At the HSE06 on r2SCAN geometries level, an O atom (neighbours Ga at 1.92 Å (which has 4 O), Ga at 1.94 Å (4 O), Zn at 2.00 Å (3 O), Zn at 2.34 Å (4 O); 2.68 Å from the defect) at an O vacancy (charge 0; the missing O was bonded to 2 In and 2 Zn; nearest metals In at 1.7 Å, Zn at 1.9 Å, In at 2.1 Å, Zn at 2.1 Å and Ga at 3.4 Å) in low-density amorphous InGaZnO4 (5.24 g/cm³) (remark: such values missed their lab check; a learned potential made the glass) shows a quadrupole coupling C_Q of ¹⁷O of 3.46 MHz and a field-gradient asymmetry η of 0.40.